Task: estimate the DFT (r2SCAN) result for monoclinic scandium titanium oxide (Sc<sub>3</sub>TiO<sub>6</sub>) in P2<sub>1</sub>/m.
Answer: bulk modulus 178 GPa

Q: What does DFT (r2SCAN) give for orthorhombic hafnium bismuth antimonide (Hf<sub>3</sub>Bi<sub>2</sub>Sb) in Cmcm?
A: The bulk modulus is 100 GPa.

Q: What does DFT (r2SCAN) give for monoclinic magnesium ruthenium oxide (Mg<sub>2</sub>Ru<sub>3</sub>O<sub>8</sub>) in C2/m?
A: The bulk modulus is 139 GPa.

Task: estimate the DFT (r2SCAN) result for DyCd in Pm-3m.
Answer: bulk modulus 63 GPa

Q: What does DFT (r2SCAN) give for tetragonal potassium tin telluride (KSnTe<sub>2</sub>) in I4/mcm?
A: The bulk modulus is 20 GPa.

Q: What does DFT (r2SCAN) give for FeCoP in Pnma?
A: The bulk modulus is 192 GPa.

Q: What does DFT (r2SCAN) give for MnAl7Ru8O32 in P-1?
A: The bulk modulus is 237 GPa.

Q: What does r2SCAN+rVV10 give for monoclinic FeSbSe in P2<sub>1</sub>/c?
A: The bulk modulus is 123 GPa.